Simulation summary

SCAN run on Ti2Co3Ir (R-3m, #166) finished: calculated energy gap = 0.00 eV
N12 run on CoNiAu2Sn8 (Cmmm, #65) finished: calculated energy gap = 0.00 eV
GAM run on ordered PtSe1.8Te0.2 (Cm, #8), under uniaxial strain of -3.6% in the [001] direction, other dimensions fixed finished: calculated energy gap = 0.00 eV
LAK run on CoPt (P-3m1, #164), +1% equibiaxial strain in (0001) finished: calculated energy gap = 0.00 eV [expt.: unstrained CoPt (phase not stated): band gap 0 eV (metallic, no gap)]
DFT-HSE06 run on BaWO4 (I41/amd, #141) finished: calculated energy gap = 6.10 eV
DFT (LDA) run on LuCuO2 (R-3m, #166) finished: calculated energy gap = 2.58 eV
DFT-PBEsol run on AlC4O2F2 (P-1, #2) finished: calculated energy gap = 0.00 eV
DFT-r2SCAN run on InAs (P63/mmc, #194) finished: calculated energy gap = 0.00 eV [expt.: InAs (F-43m): band gap 0.35 eV (bulk)]
mTASK run on Rb2SiAsP (Ima2, #46), in the unit cell of K2SiAsP finished: calculated energy gap = 2.76 eV
SCAN run on TaCu2Al5 (I4/mmm), at 6 GPa finished: calculated energy gap = 0.00 eV
HSEsol run on SrCd2N2 (P-3m1, #164) finished: calculated energy gap = 0.49 eV
optB88-vdW run on GaBr2 (Cm, #8), in the unit cell of GaI2 finished: calculated energy gap = 3.26 eV
DFT (LDA) run on SnBiSe2 (P21/m, #11) finished: calculated energy gap = 0.00 eV
DFT-HSE06 run on ZrPt3Ge2Si2 (Pm, #6) finished: calculated energy gap = 0.00 eV
HSE06@PBE run on Zn4InAlO7 (P63/mmc, #194), under uniaxial strain of -2.4% in the [1-100] direction, other dimensions fixed finished: calculated energy gap = 3.12 eV
DFT-HSE06 run on CuTe (P4/nmm, #129) finished: calculated energy gap = 0.00 eV
MS-B86bl run on In2S3 (R-3c, #167) finished: calculated energy gap = 0.91 eV [expt.: In2S3 (β, I41/amd): band gap 2.0 eV (direct)]
AM05 run on Cd2SeTe (P3m1) finished: calculated energy gap = 0.16 eV
DFT (LDA) run on Pb3Nb2O8 (R-3m, #166) finished: calculated energy gap = 2.89 eV [expt.: Pb3Nb2O8 (phase not stated): band gap 2.72 eV]
r2SCAN+rVV10 run on AlPbTe3 (P-31m, #162) finished: calculated energy gap = 0.00 eV
DD-r2SCANH run on ordered Hf0.75Zr0.25O2 (Cmmm, #65) finished: calculated energy gap = 5.77 eV
GW (G0W0 from HSE06) run on BaPb2Te3 (P-3m1, #164) finished: calculated energy gap = 1.97 eV
HISS run on Fe3Mn2Pt4Au3 (P2/m, #10) finished: calculated energy gap = 0.00 eV
GW (G0W0 from PBEsol) run on BaSr3O3 (R3m) finished: calculated energy gap = 0.74 eV